- Gd–Ce co-doped polar o-phase HfO2 (Pca2_1) with Gd on 6.25% and Ce on 3.12% of cation sites, compensated by vacancies on 1.56% of O sites, stress-free, one quasi-random Hf29Gd2CeO63 cell, uniform polarization reversal with the polar and spacer layers swapping roles: r2SCAN+rVV10 average anion displacement relative to the cations 0.514 angstrom, path-averaged effective charge of an anion -1.94 e
- wurtzite GaN with Lu on 16.7% of the cation sites, (0001) film at -1% biaxial strain, one quasi-random Ga40Lu8N48 cell, uniform polarization reversal through the layered hexagonal structure: r2SCAN+rVV10 average anion displacement relative to the cations 1.289 angstrom, path-averaged effective charge of an anion -2.95 e
- Al,F-codoped polar orthorhombic HfO2 (Pca2₁) with Al on 12.5% of cation sites and F on 6.25% of anion sites, stress-free, one quasi-random Hf28Al4O60F4 cell, uniform polarization reversal with oxygen crossing the cation planes, through Pbcm: r2SCAN+rVV10 (remark: a more distorted form of the stress-free polar phase is lower) average anion displacement relative to the cations 0.885 angstrom, path-averaged effective charge of an anion -1.90 e
- polar orthorhombic (Pca21) Hf0.5Zr0.5O2 with Gd on 6.25% of the cation sites and compensating vacancies on 1.56% of the O sites, (111) film at +2% biaxial strain, one quasi-random Hf15Zr15Gd2O63 cell, uniform polarization reversal through the tetragonal structure: r2SCAN+rVV10 (remark: the tetragonal structure is distorted) average anion displacement relative to the cations 0.488 angstrom, path-averaged effective charge of an anion -1.95 e
- polar orthorhombic (Pca21) Hf0.5Zr0.5O2 with Ce on 6.25% of the cation sites, (001) film at +2% biaxial strain, one quasi-random Hf15Zr15Ce2O64 cell, uniform polarization reversal with the polar and spacer layers swapping roles: r2SCAN+rVV10 average anion displacement relative to the cations 0.512 angstrom, path-averaged effective charge of an anion -1.86 e
- La,F-codoped polar orthorhombic HfO2 (Pca2₁) with La on 12.5% of cation sites and F on 6.25% of anion sites, stress-free, one quasi-random Hf28La4O60F4 cell, uniform polarization reversal through the tetragonal structure: r2SCAN+rVV10 (remark: the tetragonal structure is distorted) average anion displacement relative to the cations 0.520 angstrom, path-averaged effective charge of an anion -1.82 e
- Y–Ce co-doped polar o-phase ZrO2 (Pca2_1) with Y on 12.5% and Ce on 6.25% of cation sites, compensated by vacancies on 3.12% of O sites, stress-free, one quasi-random Zr26Y4Ce2O62 cell, uniform polarization reversal through the tetragonal structure: r2SCAN+rVV10 (remark: the polar phase is strongly distorted; includes an atom's hop to another site) average anion displacement relative to the cations 0.333 angstrom, path-averaged effective charge of an anion -1.99 e
- wurtzite GaN co-doped with Ca (8.33% of cation sites) and Ti (8.33% of cation sites), stress-free, one quasi-random Ga40Ca4Ti4N48 cell, uniform polarization reversal through the layered hexagonal structure: r2SCAN+rVV10 average anion displacement relative to the cations 1.251 angstrom, path-averaged effective charge of an anion -3.01 e
- polar o-ZrO2 with 6.25% of the cations replaced by Zn and 3.12% of the O sites left vacant as compensation, stress-free, one quasi-random Zr30Zn2O62 cell, uniform polarization reversal with oxygen crossing the cation planes, through Pbcm: r2SCAN+rVV10 (remark: includes an atom's hop to another site) average anion displacement relative to the cations 0.783 angstrom, path-averaged effective charge of an anion -2.01 e
- polar o-ZrO2 with 3.12% of the cations replaced by Ca and 1.56% of the O sites left vacant as compensation, (111) film at -2% biaxial strain, one quasi-random Zr31CaO63 cell, uniform polarization reversal through the tetragonal structure: r2SCAN+rVV10 average anion displacement relative to the cations 0.552 angstrom, path-averaged effective charge of an anion -1.98 e
- polar orthorhombic (Pca21) ZrO2 with Ti on 18.8% of the cation sites, stress-free, one quasi-random Zr26Ti6O64 cell, uniform polarization reversal through the tetragonal structure: r2SCAN+rVV10 average anion displacement relative to the cations 0.514 angstrom, path-averaged effective charge of an anion -1.97 e
- polar orthorhombic (Pca21) HfO2, (101) film at +1% biaxial strain, uniform polarization reversal with the polar and spacer layers swapping roles: r2SCAN+rVV10 average anion displacement relative to the cations 0.556 angstrom, path-averaged effective charge of an anion -1.94 e